{"compound": "AlInPSb", "space_group": "P222_1", "method": "GAM", "electron effective mass [m_e]": 0.07}
{"compound": "Zn4SSe2Te", "space_group": "Amm2", "method": "r2SCAN", "remark": "without LO-TO splitting", "highest zone-center phonon [cm-1]": 280}
{"compound": "CdK2Br4", "space_group": "C2/m", "method": "vdW-DF2", "remark": "doubtful", "hole mass (harmonic mean over directions) [m_e]": 1.310}
{"compound": "AgK3C4N4", "space_group": "R3c", "method": "PET-OMat-S (machine-learned potential)", "volume [Å³/atom]": 21.3}
{"compound": "Cd3ZnTe4", "space_group": "R3m", "method": "r2SCAN", "lattice constant a [Å]": 4.554, "lattice constant c [Å]": 44.85, "density [g/cm³]": 5.648, "mean distance to the nearest neighbour [Å]": 2.766}
{"compound": "Na2KPOS3", "space_group": "Cm", "method": "r2SCAN", "remark": "without LO-TO splitting", "highest zone-center phonon [cm-1]": 1025}
{"compound": "WVCN", "space_group": "R-3m", "method": "PBEsol", "volume [Å³/atom]": 9.5}
{"compound": "Co5Mg", "space_group": "P-62m", "method": "PET-OMat-S (machine-learned potential)", "lowest optical phonon at the zone centre (negative if imaginary) [cm⁻¹]": 115.9}